Relaxed structures from a DFT study of interstitial Cu at the P core of the 30° Shockley partial in BP (F-43m)

They can include metastable forms and reference structures, such as a clean host or a free molecule. Learned potentials proposed many of the starting structures, and made any amorphous part.

The defect in the dipole's cell (B288CuP288), relaxed in r2SCAN:
577
Lattice="17.1489 -15.7539 0.7958 16.2748 15.7539 -0.6512 0 0 12.8304" pbc="T T T"
P 10.008 7.536 -0.249
B 11.879 8.188 -0.157
B 23 8.205 -0.195
P 13.773 4.909 -0.104
P 19.34 4.914 -0.084
B 15.628 5.562 -0.083
B 21.177 5.578 -0.126
P 15.611 7.528 -0.096
P 21.161 7.535 -0.135
B 17.465 8.18 -0.091
P 17.473 10.145 -0.069
P 11.895 10.164 -0.137
B 13.768 10.807 -0.078
B 19.325 10.797 -0.087
P 17.549 2.291 -0.015
B 13.821 2.943 -0.049
B 19.383 2.952 -0.04
P 13.815 12.774 -0.013
P 19.357 12.762 -0.035
B 15.686 13.431 0.01
P 10.284 -0.356 0.125
P 15.802 -0.331 0.083
B 12.106 0.313 0.083
B 17.63 0.326 0.064
B 10.357 -2.321 0.238
B 21.474 -2.281 0.212
P 23.422 -5.551 0.36
B 8.567 -4.959 0.387
B 25.291 -4.867 0.448
P 8.544 -3.009 0.383
P 25.294 -2.863 0.407
P 6.722 -5.606 0.472
Cu 7.483 0.051 0.486
B 4.931 -2.339 0.574
B 27.21 -2.255 0.728
P 4.989 -0.359 0.718
B 3.184 0.332 0.777
P 32.955 -0.335 0.926
B 31.142 0.336 0.971
P 3.362 2.307 0.955
B 5.26 2.947 1.031
P 27.365 -0.285 1.09
P 5.307 4.919 1.1
B 27.602 3.023 1.229
P 27.623 4.965 1.258
B 7.191 5.545 1.252
B 9.071 8.209 1.322
P 9.137 2.242 1.433
P 25.77 2.395 1.412
P 10.963 4.898 1.422
B 23.938 5.613 1.373
P 23.927 7.555 1.379
B 11.004 2.926 1.488
B 22.146 2.97 1.504
P 16.563 4.908 1.53
P 22.109 4.93 1.465
B 12.826 5.56 1.48
B 18.408 5.563 1.52
P 12.815 7.532 1.463
P 18.389 7.523 1.509
B 14.678 8.182 1.503
B 20.233 8.177 1.482
P 20.233 10.132 1.502
P 14.691 10.15 1.527
B 16.552 10.802 1.544
B 20.412 0.334 1.641
P 14.768 2.287 1.578
P 20.322 2.299 1.564
B 16.611 2.944 1.577
P 16.592 12.769 1.602
B 18.449 13.427 1.594
B 16.821 -12.771 1.746
P 13.037 -0.34 1.701
P 18.581 -0.328 1.671
P 24.078 -0.276 1.667
B 9.312 0.293 1.726
B 14.866 0.323 1.674
P 14.966 -13.433 1.756
P 16.869 -10.806 1.807
B 18.73 -10.153 1.823
P 18.748 -8.186 1.847
B 15.039 -7.529 1.843
P 15.025 -5.568 1.831
B 16.87 -4.913 1.821
P 11.285 -2.97 1.84
P 16.828 -2.949 1.774
B 13.115 -2.304 1.784
B 18.671 -2.293 1.772
B 13.189 -10.139 1.854
P 13.194 -8.184 1.871
B 20.611 -7.535 1.888
P 20.605 -5.564 1.871
B 11.322 -4.931 1.882
B 22.466 -4.902 1.929
P 22.434 -2.929 1.863
B 24.286 -2.233 1.922
P 24.355 -8.215 2.027
B 9.502 -7.556 1.961
P 9.491 -5.611 1.966
B 25.763 0.536 1.988
P 26.234 -5.553 2.095
B 5.797 -4.974 2.104
B 7.632 -2.428 2.055
P 5.805 -3.028 2.15
B 28.116 -4.923 2.251
P 28.154 -2.95 2.32
B 30.054 -2.314 2.393
P 2.261 -0.338 2.37
B 0.442 0.332 2.414
B 5.918 0.307 2.37
P 7.653 -0.55 2.565
P 30.238 -0.334 2.559
B 28.461 0.337 2.637
P 6.187 2.265 2.647
P 28.514 2.331 2.778
B 8.121 2.864 2.943
P 8.13 4.865 2.904
B 26.703 5.618 2.881
B 24.843 3.117 2.978
P 24.843 5.017 2.972
B 10.005 5.545 2.992
P 10.006 7.535 2.96
B 23.004 8.18 3.013
P 11.967 2.27 3.138
P 23.06 2.335 3.113
P 13.771 4.906 3.104
P 19.343 4.91 3.123
B 15.625 5.561 3.124
B 21.182 5.571 3.081
P 15.609 7.526 3.112
P 21.161 7.526 3.073
B 11.877 8.188 3.052
B 17.462 8.178 3.116
P 17.469 10.143 3.138
P 11.892 10.166 3.073
B 13.765 10.807 3.133
B 19.319 10.795 3.122
B 23.095 0.355 3.217
P 17.554 2.29 3.191
B 13.817 2.94 3.159
B 19.389 2.948 3.166
P 13.808 12.776 3.2
P 19.347 12.76 3.177
B 15.679 13.431 3.223
P 17.724 -13.437 3.339
P 15.814 -0.331 3.286
P 21.309 -0.316 3.28
B 12.103 0.305 3.297
B 17.646 0.326 3.267
B 14.072 -12.762 3.384
B 19.596 -12.776 3.363
P 14.104 -10.8 3.438
P 19.651 -10.81 3.428
B 15.953 -10.147 3.42
P 15.965 -8.184 3.442
B 17.818 -7.531 3.446
P 17.806 -5.567 3.434
B 14.095 -4.918 3.434
P 14.054 -2.957 3.389
P 19.617 -2.948 3.4
B 15.89 -2.296 3.365
B 21.463 -2.28 3.422
P 10.274 -0.362 3.365
B 21.526 -10.166 3.488
P 10.43 -8.198 3.545
P 21.547 -8.191 3.508
B 12.27 -7.534 3.485
P 12.256 -5.58 3.475
B 19.659 -4.913 3.455
B 10.352 -2.335 3.452
B 23.419 -7.541 3.598
P 23.423 -5.552 3.566
B 8.577 -5.005 3.609
P 8.555 -3.074 3.614
P 25.307 -2.875 3.608
P 6.723 -5.627 3.682
B 25.296 -4.872 3.653
B 4.916 -2.339 3.791
B 27.234 -2.267 3.918
P 4.975 -0.349 3.938
B 25.798 0.531 3.875
B 3.179 0.33 3.999
P 27.475 -0.299 4.189
P 32.935 -0.335 4.155
B 31.116 0.335 4.203
P 3.36 2.309 4.166
B 5.258 2.955 4.239
P 5.304 4.923 4.309
B 27.616 3.027 4.406
P 25.794 2.389 4.477
P 27.628 4.966 4.456
B 7.189 5.55 4.461
B 9.07 8.211 4.531
P 9.126 2.222 4.643
P 10.959 4.891 4.63
B 23.938 5.609 4.608
P 23.928 7.548 4.606
B 10.995 2.915 4.696
B 22.142 2.969 4.723
P 16.564 4.908 4.736
P 22.107 4.928 4.682
B 12.824 5.556 4.688
B 18.409 5.562 4.726
P 12.814 7.528 4.67
P 18.388 7.522 4.716
B 14.677 8.179 4.711
B 20.233 8.174 4.688
P 14.69 10.147 4.734
P 20.23 10.128 4.708
P 24.183 -0.27 4.764
P 14.772 2.287 4.783
P 20.318 2.298 4.78
B 16.613 2.944 4.782
B 16.55 10.799 4.751
P 16.588 12.765 4.81
B 18.44 13.427 4.803
P 13.059 -0.343 4.901
P 18.574 -0.329 4.894
B 14.88 0.322 4.875
B 20.396 0.332 4.871
P 14.959 -13.433 4.97
B 16.817 -12.77 4.959
P 16.866 -10.805 5.016
B 18.728 -10.152 5.033
B 15.04 -7.53 5.05
P 15.026 -5.57 5.038
B 16.871 -4.914 5.029
P 11.298 -2.981 5.045
P 16.828 -2.951 4.982
B 13.125 -2.308 4.988
B 18.67 -2.294 4.982
B 9.309 0.275 4.982
B 13.192 -10.138 5.057
P 13.196 -8.184 5.077
P 18.748 -8.184 5.055
B 20.612 -7.532 5.096
P 20.607 -5.56 5.078
B 11.33 -4.943 5.088
B 22.471 -4.897 5.135
P 22.445 -2.921 5.066
B 24.309 -2.226 5.112
P 24.354 -8.213 5.236
B 9.51 -7.579 5.172
P 9.505 -5.647 5.174
P 26.231 -5.55 5.306
B 5.796 -4.983 5.309
B 7.634 -2.45 5.259
P 5.798 -3.039 5.356
B 28.11 -4.918 5.463
P 28.144 -2.94 5.537
B 30.037 -2.308 5.608
P 7.628 -0.546 5.625
P 2.25 -0.338 5.577
B 0.446 0.334 5.62
B 5.908 0.31 5.551
P 30.153 -0.324 5.794
P 6.188 2.269 5.849
B 28.309 0.36 5.875
P 28.468 2.338 5.991
B 8.124 2.872 6.147
P 8.129 4.869 6.11
B 26.712 5.597 6.089
B 24.905 2.962 6.178
P 24.877 4.933 6.176
B 10.006 5.546 6.198
P 10.006 7.535 6.166
B 22.999 8.191 6.22
P 11.979 2.275 6.341
P 23.085 2.314 6.315
P 13.774 4.908 6.311
P 19.34 4.912 6.331
B 15.628 5.562 6.332
B 21.177 5.574 6.29
P 15.61 7.527 6.319
P 21.159 7.528 6.28
B 11.878 8.187 6.258
B 17.463 8.178 6.324
P 17.468 10.142 6.346
P 11.893 10.163 6.278
B 13.766 10.806 6.337
B 19.318 10.794 6.329
B 23.229 0.358 6.399
P 17.551 2.29 6.399
B 13.825 2.943 6.364
B 19.384 2.951 6.375
P 13.811 12.773 6.403
P 19.342 12.758 6.382
B 15.68 13.431 6.427
P 17.726 -13.436 6.547
P 15.811 -0.332 6.495
P 21.38 -0.318 6.468
B 12.144 0.312 6.49
B 17.635 0.325 6.478
B 14.05 -12.768 6.596
B 19.597 -12.772 6.571
P 14.095 -10.803 6.647
P 19.651 -10.807 6.636
B 15.948 -10.149 6.629
P 17.807 -5.565 6.642
B 14.096 -4.922 6.642
P 14.057 -2.96 6.597
P 19.622 -2.944 6.607
B 15.891 -2.297 6.573
B 21.474 -2.281 6.627
P 10.346 -0.364 6.555
B 21.525 -10.164 6.697
P 15.963 -8.185 6.65
P 21.547 -8.189 6.716
B 12.271 -7.542 6.694
B 17.817 -7.531 6.655
P 12.259 -5.586 6.684
B 19.661 -4.911 6.662
B 10.374 -2.344 6.653
P 10.433 -8.215 6.756
B 23.418 -7.538 6.806
P 23.421 -5.549 6.775
B 8.588 -5.032 6.795
P 8.582 -3.117 6.79
P 25.294 -2.862 6.822
P 6.724 -5.625 6.885
B 25.291 -4.866 6.864
B 4.907 -2.342 6.99
B 27.21 -2.254 7.143
P 4.95 -0.345 7.12
B 3.16 0.334 7.199
P 32.943 -0.335 7.345
B 31.134 0.336 7.389
P 3.359 2.311 7.373
B 5.264 2.95 7.446
P 27.365 -0.284 7.505
P 5.305 4.921 7.516
B 27.602 3.022 7.647
P 27.623 4.963 7.677
B 7.19 5.55 7.668
B 9.071 8.21 7.737
P 9.149 2.236 7.837
P 25.77 2.395 7.829
P 10.966 4.899 7.835
B 23.939 5.608 7.789
P 23.929 7.548 7.795
B 11.009 2.928 7.899
B 22.146 2.968 7.92
P 16.565 4.909 7.945
P 22.109 4.927 7.881
B 12.828 5.561 7.895
B 18.41 5.563 7.935
P 12.816 7.532 7.878
P 18.39 7.524 7.924
B 14.679 8.182 7.918
B 20.235 8.177 7.896
P 20.235 10.132 7.914
P 14.69 10.15 7.942
P 7.667 -0.549 8.045
P 14.774 2.288 7.992
P 20.322 2.298 7.98
B 16.614 2.946 7.991
B 16.55 10.802 7.959
P 16.588 12.768 8.018
B 18.442 13.428 8.009
P 13.066 -0.341 8.11
P 18.582 -0.328 8.088
P 24.078 -0.276 8.083
B 9.39 0.29 8.121
B 14.883 0.323 8.086
B 20.412 0.333 8.057
P 14.963 -13.433 8.172
B 16.817 -12.769 8.163
P 16.867 -10.805 8.223
B 18.727 -10.151 8.24
P 15.026 -5.569 8.248
B 16.871 -4.913 8.237
P 16.829 -2.95 8.19
B 13.129 -2.308 8.195
B 18.672 -2.293 8.188
B 13.189 -10.14 8.27
P 13.195 -8.185 8.288
P 18.747 -8.184 8.264
B 15.04 -7.53 8.259
B 20.609 -7.532 8.304
P 20.604 -5.562 8.287
B 11.332 -4.944 8.294
B 22.465 -4.901 8.345
P 11.304 -2.984 8.252
P 22.434 -2.929 8.279
B 24.285 -2.233 8.337
P 24.355 -8.212 8.443
B 9.51 -7.578 8.377
P 9.506 -5.644 8.379
B 7.658 -2.451 8.385
B 25.763 0.536 8.405
P 26.234 -5.552 8.511
B 5.802 -4.977 8.512
P 5.813 -3.03 8.545
B 28.116 -4.923 8.666
P 28.153 -2.95 8.736
B 5.997 0.293 8.693
B 30.052 -2.314 8.809
P 2.249 -0.339 8.785
B 0.434 0.333 8.831
P 30.236 -0.335 8.977
P 6.216 2.255 9.04
B 28.459 0.337 9.056
P 28.513 2.331 9.196
B 8.139 2.867 9.348
P 8.135 4.868 9.314
B 26.703 5.619 9.302
B 24.843 3.117 9.395
P 24.844 5.018 9.39
B 10.009 5.548 9.404
P 10.007 7.537 9.374
B 23.006 8.183 9.426
P 11.977 2.277 9.547
P 23.06 2.335 9.529
P 13.775 4.91 9.518
P 19.344 4.912 9.538
B 15.628 5.563 9.539
B 21.183 5.572 9.496
P 15.611 7.528 9.527
P 21.163 7.528 9.487
B 11.878 8.189 9.467
B 17.465 8.181 9.531
P 11.892 10.167 9.488
B 13.766 10.808 9.548
B 19.324 10.799 9.534
B 23.094 0.355 9.634
P 17.555 2.291 9.607
B 13.824 2.945 9.572
B 19.39 2.949 9.582
P 17.473 10.145 9.552
P 13.809 12.776 9.616
P 19.356 12.764 9.584
B 15.68 13.431 9.639
P 10.32 -0.36 9.734
P 15.815 -0.331 9.705
P 21.308 -0.316 9.696
B 12.126 0.313 9.687
B 17.647 0.326 9.685
P 17.722 -13.437 9.755
B 14.071 -12.761 9.802
B 19.595 -12.774 9.778
P 19.65 -10.809 9.843
B 15.952 -10.147 9.837
P 14.055 -2.956 9.808
P 19.617 -2.948 9.817
B 10.371 -2.332 9.85
B 15.89 -2.296 9.783
B 21.462 -2.28 9.838
P 14.103 -10.8 9.855
B 21.525 -10.163 9.901
P 15.964 -8.183 9.859
P 21.547 -8.189 9.922
B 12.271 -7.534 9.904
B 17.817 -7.53 9.863
P 12.256 -5.579 9.894
P 17.805 -5.566 9.851
B 14.095 -4.918 9.851
B 19.659 -4.913 9.871
P 10.43 -8.196 9.968
B 23.419 -7.539 10.013
P 23.423 -5.551 9.982
B 8.582 -5 9.988
P 8.572 -3.067 9.974
P 25.306 -2.875 10.023
P 6.729 -5.623 10.089
B 25.296 -4.872 10.069
B 4.931 -2.339 10.189
B 27.233 -2.267 10.333
P 5.022 -0.351 10.3
B 25.798 0.532 10.292
B 3.204 0.325 10.384
P 27.474 -0.299 10.606
P 32.936 -0.335 10.572
B 31.116 0.335 10.62
P 3.368 2.304 10.572
B 5.266 2.948 10.632
P 5.309 4.92 10.715
B 27.616 3.029 10.824
P 25.794 2.39 10.894
P 27.627 4.968 10.875
B 7.192 5.549 10.871
B 9.071 8.211 10.945
P 9.148 2.234 11.039
P 10.967 4.899 11.043
B 23.938 5.615 11.024
P 23.927 7.557 11.023
B 11.006 2.928 11.109
B 22.142 2.971 11.138
P 22.108 4.931 11.098
B 12.829 5.561 11.102
B 18.41 5.564 11.141
P 12.817 7.532 11.085
P 18.391 7.525 11.13
B 14.68 8.182 11.126
B 20.236 8.179 11.102
P 14.693 10.149 11.149
P 20.237 10.136 11.12
P 7.65 -0.539 11.187
P 24.182 -0.27 11.18
P 14.771 2.289 11.199
P 20.318 2.299 11.196
B 16.613 2.946 11.198
P 16.565 4.909 11.152
B 16.554 10.802 11.166
P 16.597 12.767 11.224
B 18.454 13.427 11.214
P 13.044 -0.339 11.319
P 18.573 -0.328 11.312
B 9.384 0.288 11.304
B 14.871 0.324 11.293
B 20.395 0.333 11.287
P 14.96 -13.434 11.386
B 16.817 -12.771 11.375
P 16.867 -10.806 11.432
B 18.728 -10.152 11.448
B 16.869 -4.913 11.446
P 16.826 -2.95 11.4
B 13.118 -2.303 11.405
B 18.669 -2.293 11.399
B 13.191 -10.136 11.475
P 13.195 -8.182 11.495
P 18.748 -8.184 11.471
B 15.04 -7.528 11.467
B 20.612 -7.533 11.512
P 15.024 -5.568 11.456
P 20.607 -5.56 11.494
B 11.324 -4.931 11.504
P 11.289 -2.97 11.461
P 22.445 -2.921 11.482
B 24.308 -2.226 11.528
P 24.356 -8.213 11.649
B 9.502 -7.554 11.59
P 9.492 -5.608 11.591
B 22.471 -4.897 11.551
B 7.657 -2.427 11.592
P 26.231 -5.55 11.721
B 5.804 -4.97 11.718
P 5.821 -3.023 11.751
B 28.111 -4.918 11.879
B 5.946 0.322 11.928
P 28.144 -2.94 11.952
B 30.038 -2.309 12.023
P 2.28 -0.339 11.981
B 0.464 0.332 12.029
P 30.154 -0.324 12.21
B 28.311 0.36 12.291
P 6.188 2.283 12.25
P 28.469 2.337 12.407
P 8.135 4.871 12.521
B 26.709 5.607 12.505
B 8.132 2.872 12.55
B 24.905 2.964 12.593
P 24.876 4.937 12.591
B 10.009 5.548 12.612
P 23.085 2.315 12.73
B 23.229 0.359 12.814
P 11.972 2.276 12.758
P 21.381 -0.317 12.884
P 17.732 -13.438 12.959
B 14.051 -12.768 13.011
B 19.603 -12.777 12.981
P 19.654 -10.811 13.049
B 15.949 -10.15 13.044
P 14.049 -2.955 13.015
P 19.622 -2.944 13.022
B 15.885 -2.296 12.99
P 14.096 -10.803 13.063
B 21.529 -10.17 13.108
P 15.963 -8.185 13.066
P 21.549 -8.192 13.13
B 12.267 -7.535 13.11
B 17.817 -7.531 13.07
P 12.251 -5.578 13.1
P 17.807 -5.565 13.057
B 14.091 -4.918 13.059
B 19.662 -4.911 13.078
P 10.426 -8.199 13.172
B 23.419 -7.541 13.221
